First-principles data

r2SCAN+rVV10//rev-vdW-DF2 predicts that the reaction SiI3CH3* → SiI2CH3* + I* on Cu(111) (remark: not checked against measurements) has a reaction energy (each species adsorbed separately) of -0.72 eV.

HSE06 on r2SCAN geometries predicts that a Zn atom (bonded to 4 O; 3.52 Å from the defect) at an O vacancy (charge +2; the missing O was bonded to 1 In and 2 Ga; nearest metals In at 2.5 Å, Ga at 2.6 Å, Ga at 2.8 Å, Zn at 3.3 Å and Zn at 3.3 Å) in low-density non-crystalline InGaZnO4 (mass density 4.75 g/cm³) (remark: such values missed their lab check; a learned potential made the glass) has a quadrupole coupling C_Q of ⁶⁷Zn of 46.0 MHz.

PBEsol ΔSCF on r2SCAN+rVV10 geometries gives a surface O atom (bonded to Si, and to Hf of the adsorbate; level with the adsorbate-free surface's top heavy atom) beside the adsorbed product of the step O-H* + Hf(NMe2)4 → O-Hf(NMe2)3* + HNMe2 on OH/H-terminated Si0.5Ge0.5(100) (OH on Si and H on Ge of each dimer, alternating sides along the row) (adsorption density 0.82 nm⁻²) (remark: its lab check passed, but had no case like this; one random arrangement of the alloy; the product may have lower forms) a core-level O 1s binding energy (from the vacuum level of the adsorbate-free surface, calibrated to one measured line) of 534.95 eV.

PBE0-D3(BJ) on r2SCAN+rVV10 geometries predicts that one triplet O2 molecule in Si28B24N54C8H10 model of amorphous SiBCN with 8 at.% hydrogen (remark: not checked against measurements; the glass is a bond-switching model; the search can miss sites where the gas takes an electron or reacts; in some cells counted from a lower form of the glass, or another electronic state may be lower, or a lower site may be missing) has a solution energy at the lowest site (from the free gas, negative if bound, median over 5 cells) of -0.24 eV.

optB88-vdW//rev-vdW-DF2 predicts that NH* + O* → OH* + N* on the mixed nickel–silicon-terminated (111) surface of NiSi (remark: not checked against measurements) has a reaction energy (each species adsorbed separately) of 0.68 eV.

transition-state theory on r2SCAN+rVV10 gives the reaction Si-O + H2S → Si-SH + H-O of one molecule with one Si-O bond in amorphous SiO2 (at one 1.63 Å bond picked for a low transition state, with the attacked Si bonded to 4 O, and the leaving O to 2 Si at an angle of 117° to the bond) (remark: not checked against measurements; a learned potential made the glass; may be several orders of magnitude too high; no tunnelling or back reaction) a log10 of the rate constant in s⁻¹ (once the molecule is beside the bond, 25 °C) of -9.5 and a log10 of the rate per bond in s⁻¹ (in equilibrium with the gas at 1 bar, 25 °C) of -13.6.

RPBE//rev-vdW-DF2 gives SiI3* → SiI2* + I* on the Si-terminated TaSi2(10-12) surface an activation barrier from the adsorbed reactant of 0.10 eV.

HSE06 predicts that an O vacancy holding one H (charge 0; as H on metal; the missing O was bonded to 3 In and 1 Zn; nearest metals Zn at 2.1 Å, In at 2.1 Å, In at 2.2 Å, In at 2.4 Å and In at 3.4 Å) in amorphous oxide of In and Zn in the atomic ratio 5:1 (remark: not checked against measurements; a learned potential made the glass; it may ionize in a larger cell) has an energy relative to the mean of the two neighbouring charge states (positive if this form is never stable) of 1.58 eV.

r2SCAN with HSE06 band edges + a polaron self-interaction correction predicts that La_Al in monoclinic ordered Ga0.125Al0.875N (Cm, no. 8) (ordered alloy, Wyckoff position 2a, coordinated by 4 N at an average distance of 1.90 Å) (remark: such peaks were too low in GaN) has an emission peak if radiative (electron capture at charge +1) of 3.66 eV.

scalar-relativistic ωB97M-V gives the isolated neutral He–Bi diatomic system (lowest-lying state found, measured from the free-atom dissociation limit) (remark: not checked against measurements; lacks spin-orbit coupling, which matters here) an interaction energy (3.25 Å apart) of 0.041 eV.

PBEsol predicts that Cl_i in tetragonal pentamolybdenum trisilicide (Mo5Si3) (I4/mcm, no. 140) (remark: not checked against measurements; a host atom left its site as it relaxed) has a formation energy relative to that of Cl's most stable site (extreme Mo-rich limit, where a native defect costs no energy) of 3.49 eV, a formation energy relative to that of Cl's most stable site (extreme Si-rich limit, where a native defect costs no energy) of 3.35 eV and a formation energy relative to that of Cl's most stable site (chemical potentials midway between their two extremes) of 2.84 eV.

RPBE on rescaled r2SCAN geometries gives a self-supporting film (orientation (110), thickness 1.82 nm) of cubic nickel monoaluminide (NiAl) (Pm-3m, no. 221) (at 300 K, for charge transport in the [001] direction in a slab of 9 atomic planes) (remark: not checked against measurements) a ballistic conductance per width of 23.2 G₀/nm, a ballistic conductance per cross-sectional area of 0.970 ×10¹⁵ S/m², a ratio to the bulk's ballistic conductance per area of 1.00 and a ratio to the bulk's conductivity (at the same constant relaxation time) of 0.851.

HSE06 on r2SCAN geometries predicts that an O atom (bonded to 3 In; 3.15 Å from the defect) at an O vacancy holding two H (charge +2; as one H on metal and a hydroxyl; the missing O was bonded to 4 In; nearest metals In at 2.0 Å, In at 2.3 Å, In at 2.4 Å, In at 3.0 Å and In at 3.7 Å) in amorphous In2O3 (remark: such values missed their lab check; a learned potential made the glass) has a quadrupole coupling C_Q of ¹⁷O of 4.67 MHz.

r2SCAN+rVV10 gives graphene-adsorbed HfCl4 (free-standing sheet, no substrate) (not dissociated, surface concentration 0.77E14 cm-2) a net Bader charge on the adsorbate of 0.00 e and a work function change on adsorption of 0.08 eV.

ωB97M-V//ωB97X-D3(BJ) predicts that the gas-phase dissociative ionization e⁻ + SnBrI3 → SnBrI2 + I⁺ + 2 e⁻ (remark: not checked against measurements) has a thermochemical threshold energy at 0 K of 12.55 eV.

CCSD(T) with measured sublimation enthalpies predicts that the reaction Mo((CH3)3CN)2Cl2(g) + 4 (CH3)3CNH2(g) → Mo(s) + 6 HCN(g) + 18 CH3(g) + 2 HCl(g) has a reaction enthalpy at 298 K of 41.93 eV.